Calculated properties

InAlMgO₄ (space group R3m, no. 160), +3% shear strain between [11-20] and [0001] by PBE => strain energy Es 2.268 meV atom⁻¹, shear stress component 2.094 GPa
Al3As2Sb (space group I-4m2), -1% biaxial strain in the (001) plane by LDA => strain energy Es 1.613 meV atom⁻¹, half-trace of the in-plane stress tensor (compression negative) -1.078 GPa
InAlP₂ (space group R3m, no. 160), +1.2% uniaxial strain along [11-20] by GFN1-xTB (tight binding) => strain energy Es 0.806 meV atom⁻¹, uniaxial stress σ (positive in tension) 0.914 GPa
MgCdZn₂S₄ (space group P3m1, no. 156), -3% uniaxial strain along [0001] by MACE-MPA-0 (machine-learned potential) => strain energy Es 5.571 meV atom⁻¹, uniaxial stress σ (positive in tension) -2.582 GPa
Ni₄SiGe₃ (space group Pm, no. 6), +2% biaxial strain in the (001) plane by MACE-MPA-0 (machine-learned potential) => strain energy Es 6.123 meV atom⁻¹, half-trace of the in-plane stress tensor (compression negative) 3.588 GPa
ErSi₂ (space group P6/mmm, no. 191), -2% biaxial strain in the (0001) plane by CHGNet 0.3.0 (machine-learned potential) => strain energy Es 7.140 meV atom⁻¹, half-trace of the in-plane stress tensor (compression negative) -3.020 GPa
MnVP₂ (space group Pmn2₁, no. 31), -3% uniaxial strain along [100] by PET-MAD-S 1.6 (machine-learned potential) => strain energy Es 9.643 meV atom⁻¹, uniaxial stress σ (positive in tension) -8.620 GPa
Cd₄Al₆O₁₂S (space group I-43m, no. 217), -3% uniaxial strain along [111] by PBE => strain energy Es 4.528 meV atom⁻¹, uniaxial stress σ (positive in tension) -2.920 GPa
MgScGaO4 (space group R3m), +1% uniaxial strain along [0001] by PBEsol => strain energy Es 0.530 meV atom⁻¹, uniaxial stress σ (positive in tension) 1.706 GPa
Cd4Zn4STe7 (space group Cm), -1% biaxial strain in the (100) plane by Stillinger-Weber (force field) => strain energy Es 1.597 meV atom⁻¹, half-trace of the in-plane stress tensor (compression negative) -0.851 GPa
GaAlPSb (space group P3m1, no. 156), +2.25% shear strain between [1-100] and [0001] by MS2 => strain energy Es 1.208 meV atom⁻¹, shear stress component 0.696 GPa
HfSnSSe₃, sheet, +3% biaxial strain in its plane by PBE => strain energy Es 7.744 meV atom⁻¹, mean in-plane stress (σxx + σyy)/2 (negative in compression) 1.169 N/m
Zn₈S₂Se₃Te₃ (space group Pm, no. 6), -4.5% biaxial strain in the (001) plane by CHGNet 0.3.0+D3(BJ) (machine-learned potential) => strain energy Es 21.00 meV atom⁻¹, half-trace of the in-plane stress tensor (compression negative) -3.055 GPa
Bi2MnFeO6 (space group R3), -1.5% biaxial strain in the (0001) plane by SevenNet-l3i5 (machine-learned potential) => strain energy Es 4.013 meV atom⁻¹, half-trace of the in-plane stress tensor (compression negative) -3.242 GPa
PbSiAs₂ (space group R3m, no. 160), +1.5% biaxial strain in the (0001) plane, other dimensions held by MACE-MPA-0+D3(BJ) (machine-learned potential) => strain energy Es 1.842 meV atom⁻¹, half-trace of the in-plane stress tensor (compression negative) 0.701 GPa
Cd₂WMoO₈ (space group P2, no. 3), +2.4% uniaxial strain along [001] by PBEsol => strain energy Es 2.950 meV atom⁻¹, uniaxial stress σ (positive in tension) 3.512 GPa
alpha-cristobalite SiO2 (space group P43212), +2% uniaxial strain along [110], other dimensions held by PBEsol => strain energy Es 0.995 meV atom⁻¹, uniaxial stress σ (positive in tension) 1.237 GPa
Mg₃Zn₅S₇Se (space group P3m1, no. 156), +2% biaxial strain in the (11-20) plane, other dimensions held by PBEsol => strain energy Es 7.376 meV atom⁻¹, half-trace of the in-plane stress tensor (compression negative) 2.903 GPa
Sr₂HfTiO₆ (space group Amm2, no. 38), -2% biaxial strain in the (001) plane by SevenNet-0 (machine-learned potential) => strain energy Es 10.37 meV atom⁻¹, half-trace of the in-plane stress tensor (compression negative) -6.345 GPa
FeCoNi₂ (space group Pmma, no. 51), -1.6% biaxial strain in the (001) plane by MACE-MPA-0 (machine-learned potential) => strain energy Es 6.945 meV atom⁻¹, half-trace of the in-plane stress tensor (compression negative) -6.361 GPa
InAl₂P₃ (space group P3m1, no. 156), +2% uniaxial strain along [1-100] by MACE-MPA-0 (machine-learned potential) => strain energy Es 2.996 meV atom⁻¹, uniaxial stress σ (positive in tension) 2.143 GPa
GeBiSbS₄, sheet, +0.5% biaxial strain in its plane by PBEsol => strain energy Es 0.287 meV atom⁻¹, mean in-plane stress (σxx + σyy)/2 (negative in compression) 0.686 N/m
ZrTaVSi₆ (space group P2, no. 3), +0.75% uniaxial strain along [010] by PET-MAD-S 1.6 (machine-learned potential) => strain energy Es 0.846 meV atom⁻¹, uniaxial stress σ (positive in tension) 2.522 GPa
As₄P₃Br₃, sheet, +2.4% uniaxial strain along a shortest lattice vector by PBE => strain energy Es 3.300 meV atom⁻¹, uniaxial membrane stress (negative in compression) 0.994 N/m
Ge₃Si₅ (space group P3m1, no. 156), +3.38% shear strain between [1-100] and [0001] by PBEsol => strain energy Es 3.340 meV atom⁻¹, shear stress component 1.497 GPa
Na₂Sb₂TeSe₃ (space group Pm, no. 6), -3% biaxial strain in the (001) plane by PBEsol => strain energy Es 12.60 meV atom⁻¹, half-trace of the in-plane stress tensor (compression negative) -2.504 GPa
TiOCl (space group Pmmn), -3% biaxial strain in the (001) plane by LDA (remark: doubtful) => strain energy Es 20.24 meV atom⁻¹
Hf₂NbO₆ (space group P-3m1, no. 164), -1.5% uniaxial strain along [1-100] by PET-OMAD-S (machine-learned potential) => strain energy Es 1.644 meV atom⁻¹, uniaxial stress σ (positive in tension) -3.399 GPa
Cd₃ZnS₂Se₂ (space group Pm, no. 6), +2.4% biaxial strain in the (001) plane by Stillinger-Weber (force field) => strain energy Es 11.49 meV atom⁻¹, half-trace of the in-plane stress tensor (compression negative) 3.009 GPa
La2YLuO6 (space group Pm), -0.8% biaxial strain in the (100) plane by PET-OMat-S (machine-learned potential) => strain energy Es 1.367 meV atom⁻¹, half-trace of the in-plane stress tensor (compression negative) -1.799 GPa
ScInN₂ (space group C2/m, no. 12), +1.5% shear strain between [001] and [010] by PBEsol => strain energy Es 0.943 meV atom⁻¹, shear stress component 1.718 GPa
NaInS2 (space group R-3m), -1.2% biaxial strain in the (0001) plane by LDA => strain energy Es 2.549 meV atom⁻¹, half-trace of the in-plane stress tensor (compression negative) -1.715 GPa